Simulation summary

We ran PBEsol+DMFT on Hf4Mn [Ibam] (+1% biaxial strain in the (001) plane) and found that its calculated Eg is 0.00 eV.
When Sr2RhMnN [P4/mmm] is calculated with DFT-HSE06, the calculated Eg is 0.00 eV.
We ran DFT-HSE06 on Sr₃Ca₅Ni₂S₁₂ [R32] ((112̄0) in-plane biaxial strain of -0.8%) and found that its calculated Eg is 1.02 eV.
We ran DFT (LDA) on Mn₈P₂Sb₅As [Cm] and found that its calculated Eg is 0.00 eV.